{"compound": "bixbyite In2O3", "space_group": "Ia-3", "system": "Hf on In's site next to Mg on In's site, charge +1, spin 1/2, on the In site with 6 O at a mean 2.18 Å and the In site with 6 O at a mean 2.19 Å, about C1 symmetry, nucleus: In with 6 O at 2.13 to 2.19 Å, 2.19 Å from the atom with the most spin", "method": "hybrid DFT (HSE06)", "remark": "the isotropic part lacks core polarization", "indium-115 isotropic HFC constant [MHz]": -160, "¹¹⁵In dipolar hyperfine coupling T (A∥ = A_iso + 2T) [MHz]": -4.02}
{"compound": "InGaZnO4", "space_group": "No. 10", "system": "substitutional rhenium impurity at the gallium site, Ga and Zn ordered in rows, charge +1, spin 3/2, about C1 symmetry, nucleus: In with 6 O at 2.13 to 2.25 Å, 3.7 Å from the atom with the most spin", "method": "PBEsol on HSE06 geometries", "remark": "the isotropic part lacks core polarization", "indium-115 isotropic HFC constant [MHz]": 60.1, "¹¹⁵In dipolar hyperfine coupling T (A∥ = A_iso + 2T) [MHz]": 1.73}